Simulation summary

Q: What does DFT-r2SCAN give for Sn₆Mg₅ (space group C2/m)?
A: The nearest neighbours (Mg–Sn) is 2.99 Å.

Task: estimate the DFT-r2SCAN result for Sr₂GeF₈ (space group C2/m).
Answer: nearest neighbours (Ge–F) 1.76 Å and nearest neighbours (Sr–F) 2.39 Å